Computed values

siloxane-terminated α-quartz SiO2(0001), bare, etch step (*O)SiF3 + Cl2(g) → *OCl + SiClF3(g) (Cl2 breaking the last Si-O back bond; once the site has reacted with 3 HF), computational cell spanning 1.44 nm² in the surface plane by transition-state theory on RPBE//r2SCAN+rVV10 (remark: r2SCAN+rVV10 missed its lab check on barriers; a lower path may exist) -> log₁₀ of the barrier-crossing rate (s⁻¹ per free site) from the gas phase at 25 °C and 1 Torr -44.6, log₁₀ of the barrier-crossing rate (s⁻¹ per free site) from the gas phase at 250 °C and 1 Torr -24.6, log₁₀ of the barrier-crossing rate (s⁻¹ per free site) from the gas phase at 600 °C and 1 Torr -13.9